Calculated properties

Rb₅YO₄(101) slab (Pmmn, no. 59); DFT-r2SCAN; surface energy 0.29 J m⁻²
antiperovskite Sc₃InN, neutral nitrogen vacancy (V_N); DFT-r2SCAN; total magnetic moment change ΔM upon vacancy formation 1.96 μ_B